[r2SCAN+rVV10] Sn16.2Zn8.3Ge7.6Si4O63.9 glass (remark: a learned potential made the glass): vibrational specific heat (harmonic, T = 500 K) = 0.525 J g⁻¹ K⁻¹, vibrational specific heat (harmonic, T = 600 K) = 0.545 J g⁻¹ K⁻¹
[r2SCAN+rVV10] amorphous Al58Ti42 oxide (remark: a learned potential made the glass): vibrational specific heat (harmonic, T = 100 K) = 0.225 J g⁻¹ K⁻¹, vibrational specific heat (harmonic, T = 150 K) = 0.389 J g⁻¹ K⁻¹, vibrational specific heat (harmonic, T = 200 K) = 0.529 J g⁻¹ K⁻¹, vibrational specific heat (harmonic, T = 250 K) = 0.641 J g⁻¹ K⁻¹, vibrational specific heat (harmonic, T = 300 K) = 0.728 J g⁻¹ K⁻¹, vibrational specific heat (harmonic, T = 400 K) = 0.844 J g⁻¹ K⁻¹
[r2SCAN+rVV10] amorphous Si88H12 at 2.167 g/cm³ (remark: a learned potential made the glass): vibrational specific heat (harmonic, T = 500 K) = 0.883 J g⁻¹ K⁻¹, vibrational specific heat (harmonic, T = 600 K) = 0.910 J g⁻¹ K⁻¹
[r2SCAN+rVV10] Sn21.4Ga6.9Hf3.4Si2.8O65.5 glass (remark: a learned potential made the glass): vibrational specific heat (harmonic, T = 100 K) = 0.159 J g⁻¹ K⁻¹, vibrational specific heat (harmonic, T = 150 K) = 0.238 J g⁻¹ K⁻¹, vibrational specific heat (harmonic, T = 200 K) = 0.301 J g⁻¹ K⁻¹, vibrational specific heat (harmonic, T = 250 K) = 0.349 J g⁻¹ K⁻¹, vibrational specific heat (harmonic, T = 300 K) = 0.385 J g⁻¹ K⁻¹, vibrational specific heat (harmonic, T = 400 K) = 0.433 J g⁻¹ K⁻¹
[r2SCAN+rVV10] Zr26.2Ta6.1O67.7 glass (remark: a learned potential made the glass): vibrational specific heat (harmonic, T = 500 K) = 0.486 J g⁻¹ K⁻¹, vibrational specific heat (harmonic, T = 600 K) = 0.502 J g⁻¹ K⁻¹
[r2SCAN+rVV10] Ti22.6Nb9.2O68.2 glass (remark: a learned potential made the glass): vibrational specific heat (harmonic, T = 100 K) = 0.224 J g⁻¹ K⁻¹, vibrational specific heat (harmonic, T = 150 K) = 0.357 J g⁻¹ K⁻¹, vibrational specific heat (harmonic, T = 200 K) = 0.462 J g⁻¹ K⁻¹, vibrational specific heat (harmonic, T = 250 K) = 0.542 J g⁻¹ K⁻¹, vibrational specific heat (harmonic, T = 300 K) = 0.601 J g⁻¹ K⁻¹, vibrational specific heat (harmonic, T = 400 K) = 0.678 J g⁻¹ K⁻¹
[r2SCAN+rVV10] B25Si7.4Al6.7O57.8N3 glass (remark: a learned potential made the glass): vibrational specific heat (harmonic, T = 500 K) = 1.13 J g⁻¹ K⁻¹, vibrational specific heat (harmonic, T = 600 K) = 1.22 J g⁻¹ K⁻¹
[r²SCAN] glassy WYAl (atomic ratio W:Y:Al = 68:20:12) (remark: a learned potential made the glass; the alloy has partly unmixed): vibrational specific heat (harmonic, T = 100 K) = 0.119 J g⁻¹ K⁻¹, vibrational specific heat (harmonic, T = 150 K) = 0.142 J g⁻¹ K⁻¹, vibrational specific heat (harmonic, T = 200 K) = 0.153 J g⁻¹ K⁻¹, vibrational specific heat (harmonic, T = 250 K) = 0.159 J g⁻¹ K⁻¹, vibrational specific heat (harmonic, T = 300 K) = 0.163 J g⁻¹ K⁻¹, vibrational specific heat (harmonic, T = 400 K) = 0.166 J g⁻¹ K⁻¹
[r2SCAN+rVV10] In29.4Zn13.2O57.4 glass (remark: a learned potential made the glass): vibrational specific heat (harmonic, T = 500 K) = 0.443 J g⁻¹ K⁻¹, vibrational specific heat (harmonic, T = 600 K) = 0.455 J g⁻¹ K⁻¹
[r2SCAN+rVV10] Zr20.3Pb19.5O60.2 glass (remark: a learned potential made the glass): vibrational specific heat (harmonic, T = 500 K) = 0.335 J g⁻¹ K⁻¹, vibrational specific heat (harmonic, T = 600 K) = 0.343 J g⁻¹ K⁻¹
[r2SCAN+rVV10] Al17Hf12.7Si6.5O63.8 glass (remark: a learned potential made the glass): vibrational specific heat (harmonic, T = 500 K) = 0.537 J g⁻¹ K⁻¹, vibrational specific heat (harmonic, T = 600 K) = 0.563 J g⁻¹ K⁻¹
[r2SCAN+rVV10] Ti15.7Nb10.8Ta4.3O69.2 glass (remark: a learned potential made the glass): vibrational specific heat (harmonic, T = 100 K) = 0.195 J g⁻¹ K⁻¹, vibrational specific heat (harmonic, T = 150 K) = 0.303 J g⁻¹ K⁻¹, vibrational specific heat (harmonic, T = 200 K) = 0.389 J g⁻¹ K⁻¹, vibrational specific heat (harmonic, T = 250 K) = 0.454 J g⁻¹ K⁻¹, vibrational specific heat (harmonic, T = 300 K) = 0.502 J g⁻¹ K⁻¹, vibrational specific heat (harmonic, T = 400 K) = 0.565 J g⁻¹ K⁻¹